First-principles data

TiVCrMn in P4mm by DFT (r2SCAN) => quadrupole coupling size (V) 0.135 MHz, highest NQR line (V) 0.029 MHz, field gradient Vzz (Cr) 2.19 ×10²¹ V/m², field gradient's asymmetry (Cr) 0.00, quadrupole coupling size (Cr) 7.94 MHz, highest NQR line (Cr) 3.97 MHz
Ca₂Zn₄Ga₃Si in P4̄m2 by DFT (r2SCAN) => reflectance (450 nm) 54 %, reflectance (550 nm) 53 %, reflectance (633 nm) 56 %, reflectance (650 nm) 56 %
BaAc₂PtO₅ in P4/mbm by DFT (r2SCAN) => nearest neighbours (Pt–O) 2.02 Å, nearest neighbours (Ac–O) 2.42 Å, nearest neighbours (Ba–O) 2.99 Å
La₂BiSe in R3̄m by r2SCAN+rVV10 => interband ε2 (3 eV) 9.3, interband ε2 (5 eV) 8.3
KBe2PuCl8 in R-3 by r2SCAN+rVV10 => site moments (Pu) 4.72 μB
K₂SrNb₆F₁₈ in R3̄ by DFT (r2SCAN) => mean Bader charge (K) 0.93 e, mean Bader charge (Sr) 1.74 e, mean Bader charge (Nb) 1.67 e, mean Bader charge (F) -0.76 e
CaCoRhB2 in I-4m2 by DFT (r2SCAN) => states at the Fermi level per eV per atom of its element (Ca 3d) 0.15, states at the Fermi level per eV per atom of its element (Co 3d) 0.23, states at the Fermi level per eV per atom of its element (Rh 4d) 0.094, states at the Fermi level per eV per atom of its element (B 2p) 0.13
YPd6Ga in P4/mmm by DFT (r2SCAN) => energy of formation -0.67 eV per atom